First-principles data

compound & symmetry & theory & remark & result \\
\hline
SrLa2As3 & P-3m1 & r2SCAN+rVV10 & - & real part of the dielectric function at 633 nm 3.2; ε″(633 nm) 5.2 \\
Ba3In2PuO9 & P-3m1 & r2SCAN shifted to the HSE06 gap & - & no(589 nm) 2.18; c-axis refractive index at 589 nm 2.19 \\
Mn2TaTi & Fm-3m, cubic & r2SCAN+SOC & - & mL(Ti) with spins along the a direction -0.015 μB; mL(Ta) with spins along the a direction -0.020 μB; mL(Mn) with spins along the a direction 0.015 μB \\
AgTeCl6 & C2/m, monoclinic & r2SCAN+rVV10 & - & NN Te–Cl separation 2.48 Å; NN Ag–Cl separation 2.55 Å \\
CuCo2FeN & P4/mmm, tetragonal & r2SCAN meta-GGA & metallic, and in good metals electrons carry most of the heat & Pugh ratio (K/G) 2.26; longitudinal speed of sound 6.31 km s⁻¹; transverse elastic wave velocity vt 3.33 km s⁻¹; mean sound speed 3.72 km s⁻¹; characteristic Debye temperature Θ 506 K; minimum lattice thermal conductivity 1.5 W m-1 K-1 \\
Sn2Rb2O3 & R-3m, rhombohedral & HSE06 hybrid DFT & - & theoretical minimum direct energy gap 1.74 eV; theoretical band gap including spin-orbit coupling 1.65 eV; theoretical spin-orbit-corrected direct band-gap energy 1.65 eV \\
Rh4Sb3Te5 & R3, rhombohedral & r2SCAN meta-GGA & - & theoretical Eg 0.00 eV \\
ZrK2TeS2 & Cmcm, orthorhombic & r2SCAN+rVV10 & - & E(VB) − E(VB−1) 0.42 eV \\
Al3ScLa2 & R-3m, rhombohedral & r2SCAN meta-GGA & - & La-5d N(EF) per eV per La atom 0.45; La-4f N(EF) per eV per La atom 0.082; Sc-3d N(EF) per eV per Sc atom 0.85; Al-3p N(EF) per eV per Al atom 0.19 \\
NiCoFeV & Pmmm, orthorhombic & r2SCAN meta-GGA & - & elastic modulus c11 240 GPa; elastic modulus c12 129 GPa; elastic modulus c13 142 GPa; elastic modulus c22 315 GPa; elastic modulus c23 153 GPa; elastic modulus c33 263 GPa \\
InPdRhCa & F-43m, cubic & r2SCAN meta-GGA & - & unscreened free-carrier plasma energy ħω_p 4.67 eV; lowest plasmon frequency 7.48 eV; −ε1/ε2 at 633 nm 0.25; solar absorptance at zero transmittance 37 %; daylight transmission at 10 nm thickness 30 %; mean interband ε″ (800–2500 nm) 29 \\
PdCuTe4 & P2/m, monoclinic & r2SCAN meta-GGA & - & V/N 24.6 Å3/atom \\